DFT results

Compound; Space group; Functional; Result
Tl₂RuBr₆; C2/m; r²SCAN+rVV10; "conduction-band density-of-states effective mass 3.5 mₑ; conduction band effective density of states Nc at room temperature 1.7e+20 cm^-3; energy offset of the next same-spin conduction band 0.00 eV; effective mass (holes) 2.6 mₑ; density of states effective mass of holes 3.5 mₑ; valence band effective density of states Nv at room temperature 1.6e+20 cm^-3"
C₆H₄N₂O₇U; C2; r²SCAN+rVV10; "conduction-band density-of-states effective mass 23 mₑ; conduction band effective density of states Nc at room temperature 2.9e+21 cm^-3; energy of the next conduction band above the lowest one 0.00 eV; effective mass (holes) 15 mₑ; density of states effective mass of holes 15 mₑ; valence band effective density of states Nv at room temperature 1.5e+21 cm^-3"
NaAcP₂S₆; P1̄; r2SCAN; "conduction-band density-of-states effective mass 1.1 mₑ; conduction band effective density of states Nc at room temperature 2.9e+19 cm^-3; energy of the next conduction band above the lowest one 0.21 eV; effective mass (holes) 2.6 mₑ; density of states effective mass of holes 4.0 mₑ; valence band effective density of states Nv at room temperature 2e+20 cm^-3"
NiFe₃V₂(PO₄)₆; P1; r²SCAN+U; "conduction-band density-of-states effective mass 6.7 mₑ; conduction band effective density of states Nc at room temperature 4.4e+20 cm^-3; energy offset of the next same-spin conduction band 0.00 eV; opposite-spin CB edge relative to the overall CB minimum 1.18 eV; effective mass (holes) 18 mₑ; density of states effective mass of holes 9.4 mₑ"
BPBr₆; Pnma; r²SCAN+rVV10; "conduction-band density-of-states effective mass 2.4 mₑ; conduction band effective density of states Nc at room temperature 9.3e+19 cm^-3; energy of the next conduction band above the lowest one 0.00 eV; effective mass (holes) 7.3 mₑ; density of states effective mass of holes 11 mₑ; valence band effective density of states Nv at room temperature 9.4e+20 cm^-3"
Bi₂GeSe₄; R3m; r²SCAN+rVV10; "conduction-band density-of-states effective mass 0.70 mₑ; conduction band effective density of states Nc at room temperature 1.5e+19 cm^-3; energy of the next conduction band above the lowest one 0.65 eV; effective mass (holes) 0.77 mₑ; density of states effective mass of holes 2.4 mₑ; valence band effective density of states Nv at room temperature 9.3e+19 cm^-3"
HgBeS₂; Pmn2₁; r2SCAN; "conduction-band density-of-states effective mass 0.26 mₑ; conduction band effective density of states Nc at room temperature 3.3e+18 cm^-3; energy of the next conduction band above the lowest one 0.54 eV; effective mass (holes) 0.92 mₑ; density of states effective mass of holes 1.7 mₑ; valence band effective density of states Nv at room temperature 5.4e+19 cm^-3"
Rb₄Mg₃SnCl₁₂; Im3̄m; r²SCAN+rVV10; "conduction-band density-of-states effective mass 5.8 mₑ; conduction band effective density of states Nc at room temperature 3.5e+20 cm^-3; energy of the next conduction band above the lowest one 0.00 eV; effective mass (holes) 2.7 mₑ; density of states effective mass of holes 2.6 mₑ; valence band effective density of states Nv at room temperature 1.1e+20 cm^-3"
Cs2RbZrCl6; R-3m; r²SCAN+rVV10; "conduction-band density-of-states effective mass 2.4 mₑ; conduction band effective density of states Nc at room temperature 9.6e+19 cm^-3; energy offset of the next same-spin conduction band 0.00 eV; opposite-spin CB edge relative to the overall CB minimum 0.37 eV; effective mass (holes) 11 mₑ; density of states effective mass of holes 11 mₑ"
FrTbZnSe3; Cmcm; r²SCAN+rVV10; "conduction-band density-of-states effective mass 0.56 mₑ; conduction band effective density of states Nc at room temperature 1.1e+19 cm^-3; energy of the next conduction band above the lowest one 0.34 eV; effective mass (holes) 0.69 mₑ; density of states effective mass of holes 1.3 mₑ; valence band effective density of states Nv at room temperature 3.5e+19 cm^-3"
C₄H₁₀INO; P2₁/c; r²SCAN+rVV10; "conduction-band density-of-states effective mass 1.1 mₑ; conduction band effective density of states Nc at room temperature 2.8e+19 cm^-3; energy of the next conduction band above the lowest one 0.33 eV; effective mass (holes) 16 mₑ; density of states effective mass of holes 9.6 mₑ; valence band effective density of states Nv at room temperature 7.4e+20 cm^-3"
CeSbO₄Cl; C2/m; r2SCAN; "conduction-band density-of-states effective mass 39 mₑ; conduction band effective density of states Nc at room temperature 6.2e+21 cm^-3; energy of the next conduction band above the lowest one 0.00 eV; effective mass (holes) 7.2 mₑ; density of states effective mass of holes 14 mₑ; valence band effective density of states Nv at room temperature 1.3e+21 cm^-3"
C24H12Cl4O8S8; C2/m; r²SCAN+rVV10; "conduction-band density-of-states effective mass 1.9 mₑ; conduction band effective density of states Nc at room temperature 6.7e+19 cm^-3; energy of the next conduction band above the lowest one 0.64 eV; effective mass (holes) 33 mₑ; density of states effective mass of holes 12 mₑ; valence band effective density of states Nv at room temperature 1.1e+21 cm^-3"
LaZrSbO₆; P3̄1c; r2SCAN; "conduction-band density-of-states effective mass 1.2 mₑ; conduction band effective density of states Nc at room temperature 3.2e+19 cm^-3; energy of the next conduction band above the lowest one 0.00 eV; effective mass (holes) 5.8 mₑ; density of states effective mass of holes 8.6 mₑ; valence band effective density of states Nv at room temperature 6.3e+20 cm^-3"
GdPuBr₆; C2; r²SCAN+rVV10; "conduction-band density-of-states effective mass 15 mₑ; conduction band effective density of states Nc at room temperature 1.5e+21 cm^-3; energy offset of the next same-spin conduction band 0.02 eV; opposite-spin CB edge relative to the overall CB minimum 1.44 eV; density of states effective mass of holes 21 mₑ; valence band effective density of states Nv at room temperature 2.4e+21 cm^-3"
Li2CeSc2Se6; C2/m; r2SCAN; "conduction-band density-of-states effective mass 37 mₑ; conduction band effective density of states Nc at room temperature 5.6e+21 cm^-3; energy of the next conduction band above the lowest one 0.14 eV; effective mass (holes) 1.2 mₑ; density of states effective mass of holes 3.4 mₑ; valence band effective density of states Nv at room temperature 1.6e+20 cm^-3"
Na₂LiTlCl₄; Cmcm; r²SCAN+rVV10; "conduction-band density-of-states effective mass 2.5 mₑ; conduction band effective density of states Nc at room temperature 9.7e+19 cm^-3; energy of the next conduction band above the lowest one 0.04 eV; effective mass (holes) 3.9 mₑ; density of states effective mass of holes 6.6 mₑ; valence band effective density of states Nv at room temperature 4.2e+20 cm^-3"
NaTl₂IrCl₆; Fm3̄m; r²SCAN+rVV10; "conduction-band density-of-states effective mass 1.4 mₑ; conduction band effective density of states Nc at room temperature 4.2e+19 cm^-3; energy of the next conduction band above the lowest one 0.84 eV; effective mass (holes) 3.4 mₑ; density of states effective mass of holes 15 mₑ; valence band effective density of states Nv at room temperature 1.4e+21 cm^-3"
C₁₆H₁₂BrMnN₂O₃S; P1̄; r²SCAN+rVV10; "conduction-band density-of-states effective mass 8.1 mₑ; conduction band effective density of states Nc at room temperature 5.7e+20 cm^-3; energy of the next conduction band above the lowest one 0.06 eV; effective mass (holes) 4.1 mₑ; density of states effective mass of holes 5.5 mₑ; valence band effective density of states Nv at room temperature 3.3e+20 cm^-3"
KCo₂CrCl₈; R3̄; r²SCAN+U+rVV10; "conduction-band density-of-states effective mass 14 mₑ; conduction band effective density of states Nc at room temperature 1.3e+21 cm^-3; energy offset of the next same-spin conduction band 0.00 eV; opposite-spin CB edge relative to the overall CB minimum 1.28 eV; effective mass (holes) 6.5 mₑ; density of states effective mass of holes 7.1 mₑ"
cobalt arsenate (Co₃(AsO₄)₂); P2₁/c; r²SCAN+U; "conduction-band density-of-states effective mass 0.39 mₑ; conduction band effective density of states Nc at room temperature 6.2e+18 cm^-3; energy offset of the next same-spin conduction band 0.54 eV; effective mass (holes) 21 mₑ; density of states effective mass of holes 13 mₑ; valence band effective density of states Nv at room temperature 1.1e+21 cm^-3"
Li₂Tl₂NiF₆; R3̄m; r²SCAN+U; "conduction-band density-of-states effective mass 1.6 mₑ; conduction band effective density of states Nc at room temperature 4.9e+19 cm^-3; energy offset of the next same-spin conduction band 0.59 eV; effective mass (holes) 5.2 mₑ; density of states effective mass of holes 13 mₑ; valence band effective density of states Nv at room temperature 1.1e+21 cm^-3"
Li₂UGeSe₄; P2/m; r2SCAN; "conduction-band density-of-states effective mass 4.3 mₑ; conduction band effective density of states Nc at room temperature 2.2e+20 cm^-3; energy offset of the next same-spin conduction band 0.15 eV; effective mass (holes) 1.6 mₑ; density of states effective mass of holes 4.4 mₑ; valence band effective density of states Nv at room temperature 2.3e+20 cm^-3"
RbNa₃Pa₄S₁₂; Im3̄; r²SCAN+rVV10; "conduction-band density-of-states effective mass 16 mₑ; conduction band effective density of states Nc at room temperature 1.7e+21 cm^-3; energy of the next conduction band above the lowest one 0.00 eV; effective mass (holes) 3.5 mₑ; density of states effective mass of holes 12 mₑ; valence band effective density of states Nv at room temperature 1.1e+21 cm^-3"
C₉H₁₄BrNO; Cc; r²SCAN+rVV10; "conduction-band density-of-states effective mass 5.2 mₑ; conduction band effective density of states Nc at room temperature 3e+20 cm^-3; energy of the next conduction band above the lowest one 0.00 eV; effective mass (holes) 12 mₑ; density of states effective mass of holes 10 mₑ; valence band effective density of states Nv at room temperature 8e+20 cm^-3"
RbLiRhF₆; P312; r2SCAN; "conduction-band density-of-states effective mass 7.0 mₑ; conduction band effective density of states Nc at room temperature 4.6e+20 cm^-3; energy offset of the next same-spin conduction band 2.57 eV; opposite-spin CB edge relative to the overall CB minimum 2.38 eV; effective mass (holes) 22 mₑ; density of states effective mass of holes 14 mₑ"
Rb₂GeOSeS; C2/m; r²SCAN+rVV10; "conduction-band density-of-states effective mass 0.42 mₑ; conduction band effective density of states Nc at room temperature 6.8e+18 cm^-3; energy of the next conduction band above the lowest one 1.25 eV; effective mass (holes) 1.7 mₑ; density of states effective mass of holes 1.9 mₑ; valence band effective density of states Nv at room temperature 6.8e+19 cm^-3"
CsNaCuAs; P2₁/m; r²SCAN+rVV10; "conduction-band density-of-states effective mass 0.38 mₑ; conduction band effective density of states Nc at room temperature 6e+18 cm^-3; energy of the next conduction band above the lowest one 0.26 eV; effective mass (holes) 1.1 mₑ; density of states effective mass of holes 1.1 mₑ; valence band effective density of states Nv at room temperature 3e+19 cm^-3"
Sr₂EuSbBr₃; P4/mmm; r²SCAN+rVV10; "conduction-band density-of-states effective mass 0.89 mₑ; conduction band effective density of states Nc at room temperature 2.1e+19 cm^-3; energy offset of the next same-spin conduction band 0.00 eV; effective mass (holes) 18 mₑ; density of states effective mass of holes 7.0 mₑ; valence band effective density of states Nv at room temperature 4.6e+20 cm^-3"
Sr₃CdBr₆Cl₂; C2/m; r²SCAN+rVV10; "conduction-band density-of-states effective mass 0.52 mₑ; conduction band effective density of states Nc at room temperature 9.3e+18 cm^-3; energy of the next conduction band above the lowest one 1.66 eV; effective mass (holes) 5.6 mₑ; density of states effective mass of holes 6.8 mₑ; valence band effective density of states Nv at room temperature 4.4e+20 cm^-3"
Ni₂GeF₈; C2/m; r²SCAN+U; "conduction-band density-of-states effective mass 5.8 mₑ; conduction band effective density of states Nc at room temperature 3.5e+20 cm^-3; energy offset of the next same-spin conduction band 0.14 eV; effective mass (holes) 20 mₑ; density of states effective mass of holes 18 mₑ; valence band effective density of states Nv at room temperature 1.9e+21 cm^-3"
Li₂ThP₂; P3̄m1; r2SCAN; "conduction-band density-of-states effective mass 2.2 mₑ; conduction band effective density of states Nc at room temperature 8.4e+19 cm^-3; energy of the next conduction band above the lowest one 0.99 eV; effective mass (holes) 0.87 mₑ; density of states effective mass of holes 2.3 mₑ; valence band effective density of states Nv at room temperature 8.9e+19 cm^-3"